At the evGW0 from r2SCAN level, Mg(SO$_{3}$F)$_{2}$·2H$_{2}$O in P2$_{1}$/c shows a minimum direct band gap (evGW0) of 10.88 eV. According to r2SCAN, MnAs in P4/nmm has a magnetic moment of 0.00 μB per atom. Experiment gives MnAs (NiAs type, P63/mmc) a saturation moment per atom of 1.7 μB (extrapolated to 0 K, magnetization). At the r2SCAN level, Ni$_{3}$Y$_{3}$Ca$_{2}$Si$_{7}$ in Amm2 shows a theoretical density of 4.24 g/cm3, a decomposition energy (negative if stable) of 50 meV/atom, an E$_{coh}$ of 4.97 eV atom⁻¹ and a D(E$_{F}$) of 0.35 per eV per atom. According to r2SCAN+rVV10, K2FeAuCl6 in P21/c has an atomic volume of 25.6 A^3/atom. According to r2SCAN+U, NiMnF4 in C2/c has a formation energy from the elements of -2.55 eV atom⁻¹. According to r2SCAN, Ba2H3PO4(HPO3)2 in P1 has an atomic volume of 13.3 A^3/atom. At the r2SCAN+U level, Cr$_{2}$AlNa$_{3}$O$_{6}$ in C2/m shows a magnetic moment of 0.00 μB per atom. At the PBE+U level, CoFeO$_{5}$As in C2/c shows an atomic volume of 12.3 A^3/atom. According to r2SCAN+U+rVV10, Ba3Sr4V2O11 in I4/mmm has a ferromagnetic stabilization energy relative to the lowest competing magnetic order of -68 meV per magnetic atom. According to r2SCAN+U+rVV10, ReW$_{2}$FeCl$_{12}$ in P$\bar{3}$1m (remark: the magnetic order is undecided) has a largest site-resolved magnetic moment of 3.64 μB, a J$_{s}$ of 0.00 T and a ferromagnetic stabilization energy relative to the lowest competing magnetic order of -56 meV per magnetic atom. At the r2SCAN level, WUO$_{6}$ in C2/c shows a magnetic moment of 0.00 μB per atom. At the HSE06 level, KLaW2O8 in P4/nnc shows a calculated smallest direct gap of 5.92 eV, a theoretical density of 5.81 g/cm3 and a decomposition energy (negative if stable) of 18 meV/atom. At the r2SCAN level, Ti2Mn2SiC3 in P63/mmc shows an atomic volume of 10.4 A^3/atom. At the r2SCAN+rVV10 level, Fe$_{2}$KSe$_{3}$ in Cmcm shows a formation energy from the elements of -0.76 eV atom⁻¹. At the HSEsol level, CaGeN2 in I-42d shows a formation energy from the elements of -0.78 eV atom⁻¹. According to HSE06, HfBa$_{2}$O$_{4}$ in I4/mmm has a magnetic moment of 0.00 μB per atom. At the r2SCAN level, Ni$_{3}$Mn$_{5}$As$_{4}$ in Pm shows a largest site-resolved magnetic moment of 3.96 μB, a J$_{s}$ of 0.89 T, a Fermi-level spin polarization magnitude of 83 % and a ferromagnetic stabilization energy relative to the lowest competing magnetic order of -107 meV per magnetic atom. According to HSEsol, NaKCsSb in P$\bar{3}$m1 has a calculated smallest direct gap of 1.02 eV, a calculated E$_{g}$^SOC of 0.84 eV, a theoretical density of 3.27 g/cm3 and a decomposition energy (negative if stable) of 0 meV/atom. According to r2SCAN, CuLi$_{2}$K$_{3}$S$_{3}$ in Pmmn has an atomic volume of 21.0 A^3/atom. At the r2SCAN+rVV10 level, ICl$_{3}$ in P$\bar{1}$ shows a formation energy from the elements of -0.35 eV atom⁻¹. As measured, ICl3 (P-1) has a formation enthalpy of -21.8 kcal/mol, or -0.236 eV/atom (298 K). According to r2SCAN+rVV10, AuKBr$_{2}$ in I4/mcm has a shear modulus of 7 GPa and a Young's modulus E of 18 GPa. At the r2SCANh level, NaCaP in P-62m shows a calculated smallest direct gap of 2.24 eV and a theoretical density of 2.30 g/cm3. According to r2SCAN, SnRh$_{2}$Y in Fm$\bar{3}$m has a shear modulus of 48.5 GPa and a Young's modulus E of 131 GPa. According to r2SCAN+U, KNiZrF7 in Cmcm has a theoretical density of 3.78 g/cm3 and a decomposition energy (negative if stable) of 42 meV/atom.